First-principles data

According to RPBE//rev-vdW-DF2, the surface reaction SiIN(C(CH3)(NCH3))(CH3)(ads) → Me-amd(ads) + SiI(ads) on CoSi2(110) (Co/Si termination) (Me-amd: N,N'-dimethylacetamidinate) (remark: not checked against measurements) has a reaction energy (each species adsorbed separately) of -1.01 eV.
At the RPBE//rev-vdW-DF2 level, the Si2H6* → SiH3SiH2* + H* step on an Ir(111) slab with 2.5 Me-amd per nm² already adsorbed (1.61 nm² cell, Me-amd: N,N'-dimethylacetamidinate) (remark: not checked against measurements; it may split as it lands; a bond is so stretched that an adsorbate may be little more than its pieces) shows a reaction energy (each species adsorbed separately) of -1.54 eV.
At the RPBE//rev-vdW-DF2 level, the reaction hfac* + N2H4* → Hhfac* + NH2NH* on Rh(100) (Hhfac: hexafluoroacetylacetone (enol), hfac: hexafluoroacetylacetonate) (remark: not checked against measurements) shows a reaction energy (each species adsorbed separately) of -0.21 eV.
At the r2SCAN+rVV10//rev-vdW-DF2 level, the reaction Cu(CH3CH(CH2)CH3)* → Cu(CH3C(CH2)CH3)* + H* on Al/Cu-terminated η2-CuAl(001) (axes b < c < a) (remark: this method puts whole depositions too far uphill) shows a reaction energy (each species adsorbed separately) of 0.49 eV.